Simulation summary

r2SCAN meta-GGA run on NbPdAl [I4mm], on the lattice of NbPdGa finished: resistivity times mean free path, ρλ (in the basal plane) = 13.48 10⁻¹⁶ Ω m², resistivity times mean free path, ρλ (along c) = 27.13 10⁻¹⁶ Ω m²
DFT (PBEsol) run on Li2YSbTe3Se [Pm] finished: longitudinal speed of sound in a polycrystal = 3.369 km/s, transverse speed of sound in a polycrystal = 1.907 km/s, elastic Debye temperature = 212.2 K
HSE06+BSE run on tetragonal YOF [P4/nmm, no. 129] finished: binding energy of the lowest direct exciton = 1.049 eV, energy of the lowest bright exciton = 6.109 eV, refractive index at 589 nm with excitons = 1.894 [experiment: refractive index 1.728 (tetragonal, at 589 nm, middle principal value)]
DFT-LDA run on WTiHfC₂ [R3m, no. 160] finished: density of states within about 0.2 eV of the Fermi level = 0.355 states/eV per atom
DFT (PBEsol) run on inverse perovskite InTi₃N finished: longitudinal speed of sound in a polycrystal = 5.792 km/s, transverse speed of sound in a polycrystal = 2.310 km/s, elastic Debye temperature = 321.0 K
SevenNet-0 (machine-learned potential) run on ZnY₂GeO₆ [R3̄, no. 148] finished: volume = 11.7 Å³/atom
r2SCAN meta-GGA run on CoPt [Pmma] (remark: not the ground state) finished: calculated band gap = 0.00 eV [experiment: CoPt (P4/mmm): band gap 0 eV (metallic, no gap)]
HSE06 hybrid DFT run on MnAgCuSiTe₄ [I4̄, no. 82], at the lattice parameters of CuAgHgSiTe₄ finished: mean distance to the nearest neighbour = 2.618 Å, mean distance from the Mn site to its 4 nearest neighbours = 2.818 Å
SevenNet-l3i5 (machine-learned potential) run on NiPd₂PtGe₂ [P4̄m2, no. 115] finished: elastic constant C44 = 1.33 GPa, Poisson's ratio (Hill average) = 0.458, longitudinal speed of sound in a polycrystal = 3.880 km/s, transverse speed of sound in a polycrystal = 1.085 km/s, elastic Debye temperature = 149.1 K
r2SCAN meta-GGA run on AlGaAs₂ [P2₁/m, no. 11], at the lattice parameters of GaAlP₂ finished: calculated smallest direct gap = 0.454 eV
r²SCAN+rVV10 run on W₂O₂I₃Br₅ [P1, no. 1] finished: mean distance from I to its nearest neighbour = 2.679 Å
r2SCAN meta-GGA run on Cu₂SrSiS₄ [I4̄2m, no. 121], +2.4% equibiaxial strain in (001) finished: lowest optical phonon at the zone centre (negative if imaginary) = 41.82 cm⁻¹, mean electronic relative permittivity = 6.351, long-wavelength refractive index (mean over directions) = 2.520
HSE06 hybrid DFT run on CuPdLa₂ [Amm2, no. 38] finished: volume = 26.0 Å³/atom
DFT (PBEsol) run on Al₂Cu₃PdZr₂ [P3m1, no. 156] finished: lowest optical phonon at the zone centre (negative if imaginary) = 111.4 cm⁻¹, resistivity from phonons at 300 K (in the basal plane) = 23.71 μΩ cm, resistivity from phonons at 300 K (along c) = 64.88 μΩ cm, electron-phonon coupling constant λ = 0.215, electrons' mean free path at 300 K = 7.788 nm
PET-OMAD-S (machine-learned potential) run on Ti₃WC₄ [Amm2, no. 38] finished: shear modulus (Hill average) = 56.47 GPa, Young's modulus (Hill average) = 153.5 GPa, Poisson's ratio (Hill average) = 0.359, longitudinal speed of sound in a polycrystal = 6.500 km/s, transverse speed of sound in a polycrystal = 3.047 km/s, elastic Debye temperature = 436.4 K
DFT (PBEsol) run on CdPb2HgSTe3 [Pm] finished: formation energy = -0.24 eV/atom